hexagonal NiCo2SiGe (P-6m2, no. 187), P = 12 GPa / LDA / density of states within about 0.2 eV of the Fermi energy 0.795 states/eV per atom